1. one adsorbed O atom on an Pt(111) substrate: r2SCAN+rVV10 (remark: the program warned about an electronic state) closest Pt separation at the diffusion saddle point (lowest-barrier hop) 1.96 Å, elevation above the unadsorbed surface's outermost atom at the activated state of the easiest hop 1.38 Å, atoms-in-molecules (AIM) charge at the saddle point of the minimum-barrier hop -0.70 e, abs(m_s) of the adatom from Hirshfeld partitioning, saddle point of the lowest-barrier hop 0.00 Bohr magnetons